Computed values

formula & system & method & remark & result \\
\hline
HCl adsorbed on amorphous SiO2 with 4.1 F per nm² & coverage 0.69 per nm², intact & rev-vdW-DF2//r²SCAN+rVV10 & not checked against measurements; one small patch, and a learned potential made the glass; the surface is metastable, as it has a lower form & ΔE_ads (negative means binding) -0.26 eV \\
SiMe4 adsorbed on Si(100)-(2×1), with one Cl on each dimer atom & coverage 0.85 per nm², intact & HSE06-D3//r²SCAN+rVV10 & not checked against measurements & ΔE_ads (negative means binding) -0.33 eV \\
aniline adsorbed on fluorinated monoclinic HfO2(-111), with 18.3 F per nm² & coverage 0.76 per nm², intact & RPA@PBEsol//r²SCAN+rVV10 & not checked against measurements; the surface is metastable, as it has a lower form; a bond of the surface opens & ΔE_ads (negative means binding) -1.59 eV \\
SiMe3(NHSiMe3) adsorbed on hydroxylated α-Al2O3(0001), with 15.3 bridging OH per nm² & coverage 0.73 per nm², intact & ωB97M-V//r²SCAN+rVV10 & not checked against measurements & ΔE_ads (negative means binding) -0.86 eV \\
AlH3(N(CH3)3) adsorbed on Mo(110) precovered with 5.3 Br per nm² & 1.12 nm² cell & RPBE//rev-vdW-DF2 & the same calculation in rev-vdW-DF2 missed its lab check on clean surfaces; the layer rearranges into a higher form than its reference, and a lower one may exist; it may split as it lands & binding energy to the surface (negative if bound) -1.53 eV \\
HfCl4 adsorbed on hydroxylated monoclinic ZrO2(-111), with 2.3 terminal OH, 2.3 bridging OH and 2.3 H2O per nm² & coverage 0.75 per nm², intact & rev-vdW-DF2//r²SCAN+rVV10 & not checked against measurements; a bond of the surface opens & ΔE_ads (negative means binding) -2.34 eV \\
CH3NC(CH3)NCH2 adsorbed on Ru(10-15) & - & RPBE//rev-vdW-DF2 & the same calculation in rev-vdW-DF2 missed its lab check & binding energy to the surface (negative if bound) -2.32 eV; E_form (ref. CH4(g), NH3(g), H2(g)) 4.47 eV \\
SiF4 adsorption on fluorinated rutile-phase TiO2(110) (5.2 F_t and 5.2 F_br per nm²) & coverage 0.87 per nm², intact & ωB97M-V//r²SCAN+rVV10 & not checked against measurements; depends on the slab's thickness; the surface is metastable, as it has a lower form & ΔE_ads (negative means binding) -0.29 eV \\
aniline adsorbed on β-Si3N4(0001) with 6.0 NH2 and 6.0 NH per nm² & coverage 0.67 per nm², intact & RPA@PBEsol//r²SCAN+rVV10 & not checked against measurements & ΔE_ads (negative means binding) -0.49 eV \\
CH3OH adsorbed on Ir(111) & - & optB88-vdW//rev-vdW-DF2 & the same calculation in rev-vdW-DF2 missed its lab check & binding energy to the surface (negative if bound) -0.73 eV; E_form (ref. CH4(g), H2O(g), H2(g)) 0.43 eV \\